Formula, Space group, System, Functional, Remark, Calculated bandgap energy [eV], observed
cadmium thioindate, Fd-3m, -, HSE06, -, 2.27, "band gap = 2.2 eV (spinel, 298 K, indirect)"
zinc-blende boron antimonide, -, r2SCAN-optimized structure, DD-RSH-CAM with spin-orbit coupling, -, 1.04, -
B2 thallous chloride, -, geometry: r2SCAN-rVV10, B3LYP, -, 3.24, band gap = 3.2 eV (cubic)
α-Hg3K2S8Sn2, -, -, r2SCAN+D4, -, 1.64, "band gap = 2.39 eV (α, orthorhombic)"
CsCl-type caesium bromide, -, -, optB88-vdW, -, 4.48, band gap = 7.3 eV
Gd(NO3)(OH)2, P21, on the r2SCAN+rVV10 structure, HLE17, -, 2.55, -
chalcopyrite lithium indium ditelluride, -, geometry: r2SCAN-rVV10, an optimally tuned hybrid with spin-orbit coupling, -, 2.52, band gap = 1.46 eV (chalcopyrite)
Ga3Ge2O10Pr3S3, P-62c, -, PBEsol, 4f levels left out, 3.07, -
bismite (bismuth trioxide), -, -, HSE06+D3, -, 3.32, band gap = 2.9 eV
elemental silicon, -, -, HSE06, -, 1.15, "band gap = 1.14 eV (diamond, 298 K)"
antifluorite dimagnesium germanide, -, r2SCAN-optimized structure, G₀W₀@PBE, -, 0.68, band gap = 0.55 eV (cubic)
rock-salt rubidium bromide, Fm-3m, -, HSEsol, -, 5.40, "band gap = 7.2 eV (rock salt, mostly low-temperature values)"